{"formula": "β-Si3N4(0001) with 6.0 OH/nm² and 6.0 NH/nm²", "case": "reaction O-H* + Ru(C6H6)(chd) → O-Ru(chd)(C6H6·H)* (Ru(C6H6)(chd) = (benzene)(1,3-cyclohexadiene)ruthenium), 1.50 nm² cell", "xc": "HSE06-D3(BJ)//r2SCAN+rVV10", "remark": "r2SCAN+rVV10 missed its lab check on barriers; a lower path may exist; the slab has a lower form", "activation barrier (from the adsorbed state) [eV]": 1.68, "transition-state energy (relative to the separated reactants) [eV]": 0.89}
{"formula": "bare Rh(111) surface", "case": "reaction SiMe3(NMe2) → C5H14NSi* + H* (by C-H scission; SiMe3(NMe2) = (dimethylamino)trimethylsilane), 0.99 nm² cell", "xc": "optB88-vdW//r2SCAN+rVV10", "remark": "r2SCAN+rVV10 missed its lab check on barriers; its electronic state is in doubt; r2SCAN+rVV10's magnetism here may be an artefact", "activation barrier (from the adsorbed state) [eV]": 0.52, "transition-state energy (relative to the separated reactants) [eV]": -0.74}
{"formula": "α-cristobalite SiO2(101) with 4.9 Cl per nm²", "case": "reaction Cl* + Hf(MeCp)2Me(OMe) → Me* + Hf(MeCp)2Cl(OMe) (Hf(MeCp)2Me(OMe) = methoxo(methyl)bis(methylcyclopentadienyl)hafnium), 1.63 nm² cell", "xc": "HSE06-D3(BJ)//r2SCAN+rVV10", "remark": "r2SCAN+rVV10 missed its lab check on barriers; a higher saddle may lie on the way", "activation barrier (from the adsorbed state) [eV]": 1.09, "transition-state energy (relative to the separated reactants) [eV]": 0.34}
{"formula": "bare W(110) surface", "case": "reaction C8H20NSi* + H2O → SiMe2(nBu)(NMe2) + OH* at a full inhibitor layer of butyl(dimethylamino)dimethylsilane (bound by SiMe2(nBu)(NMe2) → SiC8H20N* + ½ H2; 2.0 per nm²), 1.48 nm² cell", "xc": "RPBE//r2SCAN+rVV10", "remark": "r2SCAN+rVV10 missed its lab check on layers' densities and losses; a higher saddle may lie on the way", "activation barrier (from the adsorbed state) [eV]": 0.79, "transition-state energy (relative to the separated reactants) [eV]": 1.30}